According to HSE06, an interstitial H atom adjacent to a vacancy on the N sublattice in zinc blende boron nitride (charge +1, spin 1/2, about C3v symmetry, nucleus: B with 4 N at 1.55 to 1.59 Å, 4.3 Å from the atom with the most spin, mean of 3 alike) (remark: in a test radical the isotropic part was over 25% off the all-electron value) has a ¹¹B isotropic HFCC of 6.97 MHz and a b(¹¹B) (A∥ = a + 2b) of 0.96 MHz.